Task: estimate the r2SCAN+rVV10 result for one H2O molecule on suspended monolayer h-BN containing a four-atom pore of one N and its three neighbours, edged by 6 atoms each terminated with one H (TS geometry for crossing the membrane).
Answer: shortest distance from the molecule's O to the sheet's H 1.86 Å, shortest distance from the molecule's H to the sheet's B 2.24 Å, longest O-H bond length in the molecule 0.975 Å, widening of the opening (mean in-plane move of the nearest H atoms away from the guest) 0.04 Å, widening of the opening (mean in-plane move of the nearest N atoms away from the guest) 0.00 Å and widening of the opening (mean in-plane move of the nearest B atoms away from the guest) 0.07 Å